Calculated properties

crystal & case & theory & remark & result \\
\hline
C on Si's site with added H near the interface of nitrided SiO2 on 4H-SiC(11-20) & distance 2.3 Å from interface 1 into 4H-SiC & HSE & one site in one model; the passivant doesn't stay bonded at the defect; not checked against measurements & binding energy (positive if bound) relative to a free H atom (charge +1 before and after) 4.38 eV; binding energy (positive if bound) relative to a free H atom (charge 0 before and after) 2.37 eV; binding energy (positive if bound) relative to a free H atom (Fermi level at the VBM of 4H-SiC) 4.08 eV; binding energy (positive if bound) relative to a free H atom (Fermi level at mid-gap of 4H-SiC) 2.51 eV \\
N on O's site with added H near the interface of amorphous SiO2 on amorphous InGaZnO4 & 1.3 Å into the amorphous InGaZnO4 from interface 1 & HISS & one site in one model; not checked against measurements & binding energy (positive if bound) relative to a free H atom (charge 0 before and after) 4.70 eV; binding energy (positive if bound) relative to a free H atom (Fermi level at the CBM of amorphous InGaZnO4) 3.98 eV \\
N_O with added H near the a-Al$_2$O$_3$/a-InGaZnO$_4$ interface & 2.7 Å into the a-Al$_2$O$_3$ from interface 1 & HSE & one site in one model; includes a wider rearrangement of the stack; the passivant doesn't stay bonded at the defect; not checked against measurements & binding energy (positive if bound) relative to a free H atom (charge +3 before and after) 3.70 eV; binding energy (positive if bound) relative to a free H atom (charge +2 before and after) 3.14 eV \\
an O vacancy with added H near the interface of GeO2 on Ge(001) & 0.4 Å into the amorphous GeO2 from interface 1 & HISS & one site in one model; not checked against measurements & binding energy (positive if bound) relative to a free H atom (charge +1 before and after) 3.20 eV; binding energy (positive if bound) relative to a free H atom (Fermi level at the VBM of Ge) 2.99 eV; binding energy (positive if bound) relative to a free H atom (Fermi level at mid-gap of Ge) 2.53 eV \\
B_Si + H near the Si$_3$N$_4$/Si(001) interface & 0.7 Å from interface 1 on the Si side & HSE & one site in one model; includes a wider rearrangement of the stack; not checked against measurements & binding energy (positive if bound) relative to a free H atom (charge +1 before and after) 2.12 eV; binding energy (positive if bound) relative to a free H atom (charge 0 before and after) 2.84 eV; binding energy (positive if bound) relative to a free H atom (charge -1 before and after) 1.82 eV; binding energy (positive if bound) relative to a free H atom (Fermi level at the VBM of Si) 2.48 eV; binding energy (positive if bound) relative to a free H atom (Fermi level at mid-gap of Si) 2.84 eV; binding energy (positive if bound) relative to a free H atom (Fermi level at the CBM of Si) 2.27 eV \\
C on O's site with added H near the interface of amorphous Al2O3 on amorphous InGa3Zn2O8 & 1.0 Å into the amorphous InGa3Zn2O8 from interface 1 & HISS & one site in one model; a nearby site is lower; a lower state of another sort isn't counted; includes a wider rearrangement of the stack; an unsure charge correction; the passivant doesn't stay bonded at the defect; not checked against measurements & binding energy (positive if bound) relative to a free H atom (charge +4 before and after) 2.55 eV \\
C_O with added H near the a-Al$_2$O$_3$/a-In$_3$GaZn$_2$O$_8$ interface & 0.3 Å into the a-Al$_2$O$_3$ from interface 1 & r²SCAN & one site in one model; includes a wider rearrangement of the stack; an unsure charge correction; the passivant doesn't stay bonded at the defect; not checked against measurements & binding energy (positive if bound) relative to a free H atom (Fermi level at the VBM of amorphous In3GaZn2O8) 4.37 eV; binding energy (positive if bound) relative to a free H atom (Fermi level at mid-gap of amorphous In3GaZn2O8) 3.78 eV; binding energy (positive if bound) relative to a free H atom (Fermi level at the CBM of amorphous In3GaZn2O8) 3.19 eV \\
dangling bond on a Si atom bonded to three O, with H added, near the interface of SiO$_2$ on Si(110) in model no. 2 & 3.5 Å into the a-SiO$_2$ from interface 1 & HSE & one site in one model; a lower structure may be missing; this method missed its lab check & binding energy (positive if bound) relative to a free H atom (charge 0 before and after) 4.11 eV; binding energy (positive if bound) relative to a free H atom (Fermi level at the VBM of Si) 3.40 eV; binding energy (positive if bound) relative to a free H atom (Fermi level at mid-gap of Si) 3.97 eV; binding energy (positive if bound) relative to a free H atom (Fermi level at the CBM of Si) 4.11 eV \\
(V_N + H) near the interface of GaN(0001) with overlying Al$_2$O$_3$ & depth 4.1 Å in the GaN, Ga-polar (0001) face against Al$_2$O$_3$, interface 1 & HSE & one site in one model; the passivant doesn't stay bonded at the defect; its depth differs with its charge; not checked against measurements & binding energy (positive if bound) relative to a free H atom (charge +3 before and after) 1.87 eV \\
O on N's site with added H near the interface of Al2O3 on Al0.25Ga0.75N(0001) & 3.6 Å into the Al0.25Ga0.75N from interface 1, the Ga face, (0001), of Al0.25Ga0.75N against Al2O3 & r²SCAN & one site in one model; not checked against measurements & binding energy (positive if bound) relative to a free H atom (Fermi level at the VBM of Al0.25Ga0.75N) 2.30 eV; binding energy (positive if bound) relative to a free H atom (Fermi level at mid-gap of Al0.25Ga0.75N) 0.85 eV; binding energy (positive if bound) relative to a free H atom (Fermi level at the CBM of Al0.25Ga0.75N) 1.84 eV \\
N vacancy with added H near the interface of Si$_3$N$_4$ on the polar faces of GaN & depth 1.4 Å in the GaN, Ga-polar (0001) face against Si$_3$N$_4$, interface 1 & HISS & one site in one model; the passivant doesn't stay bonded at the defect; its depth differs with its charge; not checked against measurements & binding energy (positive if bound) relative to a free H atom (charge +3 before and after) 3.58 eV; binding energy (positive if bound) relative to a free H atom (charge +2 before and after) 4.11 eV; binding energy (positive if bound) relative to a free H atom (Fermi level at the VBM of GaN) 4.22 eV; binding energy (positive if bound) relative to a free H atom (Fermi level at mid-gap of GaN) 2.86 eV \\